Computed values

crystal	symmetry	system	functional	remark	result
monoclinic HfO2	P21/c	Mg on Hf's site next to Y on Hf's site, charge 0, spin 1/2, about C1 symmetry, nucleus: Hf with 7 O at 2.09 to 2.26 Å, 3.1 Å from the atom with the most spin	PBEsol on HSE06 geometries	-	site spin magnetisation (Voronoi-cell integration) -0.004 electrons
3C-SiC	-	Sc(Si), 3C polytype, charge 0, spin 1/2, about C3v symmetry, nucleus: C with 3 Si at 1.87 Å and 1 Sc at 2.17 Å, with the most spin	r2SCAN on HSE06 geometries	-	site spin magnetisation (Voronoi-cell integration) 0.533 electrons
A-La₂O₃	-	nearest-neighbor Y(La)–N(O) pair, charge 0, spin 1/2, on the O site with 6 La at a mean 2.73 Å, about Cs symmetry, nucleus: La with 6 O at 2.36 to 2.76 Å and 1 N at 2.77 Å, 2.77 Å from the atom with the most spin, mean of 2 alike	HSE06	-	site spin magnetisation (Voronoi-cell integration) 0.009 electrons; s-orbital spin population in the atom's PAW sphere 0.001 electrons; p-orbital spin population in the atom's PAW sphere 0.004 electrons; f-electron spin density integrated over the atomic PAW sphere 0.002 electrons
zincblende GaP	F-43m, cubic	W(Ga), charge +1, spin 1, about Td symmetry, nucleus: P with 4 Ga at 2.35 to 2.37 Å, 5.94 Å from the atom with the most spin, mean of 12 alike	DD-PBE0 on HSE06 geometries	-	site spin magnetisation (Voronoi-cell integration) 0.005 electrons
HfZrO4	Pc	C on O's site next to Ta on Hf's site, polar orthorhombic phase, Hf and Zr in alternate (001) planes, charge 0, spin 1/2, on the O site with 2 Hf and 1 Zr at a mean 2.11 Å, about C1 symmetry, nucleus: Ta with 1 C at 1.97 Å and 6 O at 2.04 to 2.26 Å, part of the defect, 1.97 Å from the atom with the most spin	HSE06	this charge is never the stable one	site spin magnetisation (Voronoi-cell integration) 0.069 electrons; s-orbital spin population in the atom's PAW sphere -0.002 electrons; atomic d spin population ρd (PAW sphere) 0.067 electrons; f-electron spin density integrated over the atomic PAW sphere 0.007 electrons
baddeleyite (ZrO₂)	-	nearest-neighbor Hᵢ–Ta(Zr) pair, charge -1, spin 1/2, about C1 symmetry, nucleus: Zr with 7 O at 2.07 to 2.26 Å, 3.53 Å from the atom with the most spin	HSE06	-	site spin magnetisation (Voronoi-cell integration) 0.008 electrons; s-orbital spin population in the atom's PAW sphere 0.001 electrons; atomic d spin population ρd (PAW sphere) 0.006 electrons
beta-Si₃N₄	-	nearest-neighbor Ti(Si)–Si(N) pair, charge +3, spin 1, on the N site with 3 Si at a mean 1.74 Å, about Cs symmetry, nucleus: Si with 4 N at 1.70 to 1.79 Å, 3.13 Å from the atom with the most spin, mean of 2 alike	HSE06	-	site spin magnetisation (Voronoi-cell integration) 0.004 electrons; atomic d spin population ρd (PAW sphere) 0.001 electrons
c-Si	-	vanadium at an interstitial site paired with substitutional Au, charge +2, spin 1, about C2v symmetry, nucleus: Si with 4 Si at 2.35 to 2.41 Å and 1 V at 2.75 Å, 2.75 Å from the atom with the most spin	DD-PBE0 on HSE06 geometries	-	site spin magnetisation (Voronoi-cell integration) 0.071 electrons
wurtzite AlN	-	nearest-neighbor Hᵢ–Mg(Al) pair, charge +1, spin 1/2, about Cs symmetry, nucleus: Mg with 4 N at 1.98 to 2.23 Å, part of the defect, 2.23 Å from the atom with the most spin	HSE06	-	site spin magnetisation (Voronoi-cell integration) 0.023 electrons; s-orbital spin population in the atom's PAW sphere -0.004 electrons; p-orbital spin population in the atom's PAW sphere 0.007 electrons; atomic d spin population ρd (PAW sphere) 0.005 electrons
cubic Y2O3	Ia-3	N on O's site next to a vacancy of Y, charge -1, spin 1/2, on the Y site with 6 O at a mean 2.28 Å, about C1 symmetry, nucleus: Y with 5 O at 2.21 to 2.34 Å and 1 N at 2.55 Å, 2.55 Å from the atom with the most spin	HSE06	this charge is never the stable one	site spin magnetisation (Voronoi-cell integration) 0.001 electrons; s-orbital spin population in the atom's PAW sphere -0.001 electrons; p-orbital spin population in the atom's PAW sphere -0.001 electrons; atomic d spin population ρd (PAW sphere) 0.002 electrons; f-electron spin density integrated over the atomic PAW sphere 0.001 electrons
cassiterite (SnO₂)	-	nearest-neighbor Zn(Sn)–Zn(Sn) pair, charge -3, spin 1/2, about Cs symmetry, nucleus: Sn with 6 O at 2.00 to 2.10 Å, 2.1 Å from the atom with the most spin	PBEsol on HSE06 geometries	a mean over unlike nuclei or directions; another electronic state than HSE06's	site spin magnetisation (Voronoi-cell integration) -0.006 electrons
diamond (C)	-	In(C), charge +1, spin 1, about C3v symmetry, nucleus: C with 4 C at 1.50 to 1.57 Å, 1.5 Å from the atom with the most spin, mean of 6 alike	r2SCAN on HSE06 geometries	-	site spin magnetisation (Voronoi-cell integration) 0.016 electrons
β-Ga2O3	C2/m	Ag on Ga's site, charge +1, spin 1/2, on the Ga site with 6 O at a mean 2.00 Å, about C1 symmetry, nucleus: Ag with 6 O at 1.98 to 2.22 Å, part of the defect, 2.15 Å from the atom with the most spin	PBEsol on HSE06 geometries	-	site spin magnetisation (Voronoi-cell integration) 0.301 electrons
c-In₂O₃	-	nearest-neighbor Mo(In)–Al(In) pair, charge +2, spin 1/2, on the In site with 6 O at a mean 2.18 Å and the In site with 6 O at a mean 2.19 Å, about C1 symmetry, nucleus: Mo with 6 O at 1.81 to 2.24 Å, part of the defect and with the most spin	HSE06	-	site spin magnetisation (Voronoi-cell integration) 0.823 electrons; s-orbital spin population in the atom's PAW sphere 0.003 electrons; atomic d spin population ρd (PAW sphere) 0.761 electrons; f-electron spin density integrated over the atomic PAW sphere 0.001 electrons